Calculated properties

[r²SCAN + dilute-defect thermodynamics] monoclinic Al-Mo compound Al8Mo3 in C2/m, monoclinic, off-stoichiometric, +0.2 at.% Mo, cell angle beta = 101 deg (remark: this method missed its lab check on diffusion in compounds; a lower path may exist): E_a = E_f + E_m for diffusion along [001] mediated by Mo antisite-vacancy pairs at 300 °C, effective value = 2.88 eV, effective activation energy of Mo interstitial diffusion along the c axis at 300 °C (formation + migration) = 5.25 eV